Calculated properties

HSE gives BaZrCl$_6$ (No. 15) a calculated lowest direct bandgap of 4.73 eV and a calculated energy gap including spin-orbit interaction of 4.66 eV.
r2SCAN+U gives LaMo$_2$O$_6$ (No. 4) an energy above hull (E$_{hull}$) of 71 meV per atom and a density of 5.64 g/cm3.